First-principles data

orthorhombic iodine(010) surface (Cmce) | r²SCAN+rVV10 (remark: perhaps lowered by a distortion) | surface energy 0.17 J/m2
zirconium niobium carbide (Zr2Nb2C3) (C2/m), (001) surface plane | r²SCAN | surface energy 2.32 J/m2